First-principles data

Ta_4 on unpassivated Si(100) p(2×2) (buckled-dimer reconstruction), lowest-energy structure found, unreacted with the surface by PBEsol (remark: the same calculation in r2SCAN+rVV10 missed its lab check; may include a change of the surface itself; an atom lies within the surface; rests on an intact structure that is metastable against reacting with the surface; the flat form isn't level) => detachment energy of one atom to an isolated adatom 1.54 eV